DFT results

rutile germanium dioxide, O vacancy (V_O) diffusion, q = +2
functional: RPA+ on r2SCAN's orbitals
remark: not checked against measurements
migration barrier (one hop, over the shortest distance, 2.42 Å): 0.65 eV

rhombohedral Bi₂Pb₃S₄Se₂ in R3̄m, rhombohedral
functional: r2SCAN+rVV10
nearest neighbours (Bi–Se): 2.85 Å
nearest neighbours (Pb–S): 2.95 Å

orthorhombic BeO₃Zn₂ in Imm2, orthorhombic, Al_Zn center, in the growth regime where the defect forms most readily
functional: r2SCAN with HSE06 band edges
formation energy with Fermi level at valence band top (charge +1): -2.38 eV
formation energy with Fermi level at valence band top (charge 0): 1.13 eV

monoclinic zirconia in P2₁/c, monoclinic, nearest-neighbor Cl_O–Oᵢ pair
functional: HSE06 hybrid DFT
binding energy (positive if they attract) (Cl_O(+1) + O_i(0) → Cl_O–O_i(+1)): 0.26 eV
binding energy (positive if they attract) (Cl_O(+1) + O_i(-2) → Cl_O–O_i(-1)): 0.98 eV
binding energy (positive if they attract) (Cl_O(0) + O_i(-2) → Cl_O–O_i(-2)): 0.74 eV

chalcopyrite silver aluminum selenide, Hᵢ center
functional: r2SCAN with HSE06 band edges
remark: further charges may be stable
transition level above valence band (+1/-1): 1.41 eV
transition level below conduction band (+1/-1): 0.90 eV

monoclinic Mo₄O₁₅Y₂ in P2₁/c, monoclinic, V_Mo⁰ center, 4e site (0.12, 0.1, 0.16), under Mo-rich conditions
functional: r2SCAN meta-GGA
defect formation energy: 11.10 eV

BaNi2 in P21/m
functional: r2SCAN+rVV10
energy of formation: 0.09 eV per atom

MgCd2ZnTe4 in I-4, Zn on Mg's site, in the growth that favours it most
functional: r2SCAN+rVV10 with HSE06 band edges
formation energy with Fermi level in mid gap: 0.01 eV

orthorhombic Ba₂BiMgSb in Cmc2₁, orthorhombic, O_Bi center
functional: r2SCAN+rVV10 with HSE06 band edges
transition level above valence band (+1/0): 0.89 eV
transition level below conduction band (+1/0): 0.31 eV

Zr3O3N2 in Cm, V on Zr's site, site 2a at 0.67 0 0.19
functional: r2SCAN with HSE06 band edges
remark: further charges may be stable
unpaired electrons (charge +1): 0.00
unpaired electrons (charge 0): 1
unpaired electrons (charge -1): 2
unpaired electrons (charge -2): 3

KAl2Br7 in P21/c, (10-1) surface, ending in half a plane of Br over Br, half a plane of Br and AlBr
functional: r2SCAN+rVV10
filled surface states above valence top: 0.22 eV
tensile surface stress averaged over directions: 0.2 N/m

diamond-cubic germanium, nearest-neighbor In_Ge–S_Ge pair
functional: HSE06 hybrid DFT
binding energy (positive if they attract) (In_Ge(-1) + S_Ge(+2) → In_Ge–S_Ge(+1)): 1.30 eV
binding energy (positive if they attract) (In_Ge(-1) + S_Ge(+1) → In_Ge–S_Ge(0)): 1.04 eV